DFT results

Task: estimate the r²SCAN result for In2ZrMg [P4/mmm, #123].
Answer: interband ε2 (0.5 eV) 16, interband ε2 (0.75 eV) 18, interband ε2 (1 eV) 17, interband ε2 (1.25 eV) 15, interband ε2 (1.5 eV) 18 and interband ε2 (2 eV) 23

Q: What does r²SCAN give for Zn2Cu3 [C2/m, #12]?
A: The interband ε2 (3 eV) is 11 and the interband ε2 (5 eV) is 5.4.

Q: What does r²SCAN give for AuPd4 [Immm, #71]?
A: The interband ε2 (3 eV) is 9.5 and the interband ε2 (5 eV) is 4.8.

Task: estimate the r²SCAN result for Zn2NiCo [I4/mmm, #139].
Answer: interband ε2 (3 eV) 10 and interband ε2 (5 eV) 7.5

Task: estimate the r2SCAN+rVV10 result for La4SrTe5 [C2/m, #12].
Answer: interband ε2 (3 eV) 2.2 and interband ε2 (5 eV) 9.5

Q: What does r²SCAN give for IrLaCaGe2 [C2/m, #12]?
A: The interband ε2 (3 eV) is 10 and the interband ε2 (5 eV) is 8.6.

Task: estimate the r²SCAN result for Gd2YN3 [P-3m1].
Answer: interband ε2 (0.5 eV) 4.5, interband ε2 (0.75 eV) 5.4, interband ε2 (1 eV) 4.7, interband ε2 (1.25 eV) 4.9, interband ε2 (1.5 eV) 5.6 and interband ε2 (2 eV) 5.4

Q: What does r²SCAN give for PtPd6Sc [P4/mmm, #123]?
A: The interband ε2 (3 eV) is 15 and the interband ε2 (5 eV) is 6.3.

Q: What does r²SCAN give for NbLaN2 [Pnma, #62]?
A: The interband ε2 (0.5 eV) is 65, the interband ε2 (0.75 eV) is 28, the interband ε2 (1 eV) is 22, the interband ε2 (1.25 eV) is 18, the interband ε2 (1.5 eV) is 16 and the interband ε2 (2 eV) is 9.3.

Q: What does r²SCAN give for PtPd3Sc4 [R-3m, #166]?
A: The interband ε2 (3 eV) is 3.7 and the interband ε2 (5 eV) is 15.

Task: estimate the r²SCAN result for AuCa2N [Cmcm, #63].
Answer: interband ε2 (3 eV) 7.3 and interband ε2 (5 eV) 4.6

Q: What does r²SCAN give for Ir2Ca3Si4 [C2/m, #12]?
A: The interband ε2 (3 eV) is 11 and the interband ε2 (5 eV) is 7.3.

Task: estimate the r²SCAN result for GaSc6P2S3 [C2/m, #12].
Answer: interband ε2 (0.5 eV) 30, interband ε2 (0.75 eV) 17, interband ε2 (1 eV) 17, interband ε2 (1.25 eV) 15, interband ε2 (1.5 eV) 13 and interband ε2 (2 eV) 10

Task: estimate the r²SCAN result for Ga4Rh2Ba3 [C2/m, #12].
Answer: interband ε2 (0.5 eV) 62, interband ε2 (0.75 eV) 43, interband ε2 (1 eV) 29, interband ε2 (1.25 eV) 23, interband ε2 (1.5 eV) 19 and interband ε2 (2 eV) 14

Task: estimate the r²SCAN result for AlPt2Mg3Y3 [P-62m, #189].
Answer: interband ε2 (3 eV) 8.9 and interband ε2 (5 eV) 6.3

Q: What does r²SCAN give for Zn4Rh3Mn [P4/mmm, #123]?
A: The interband ε2 (3 eV) is 12 and the interband ε2 (5 eV) is 4.9.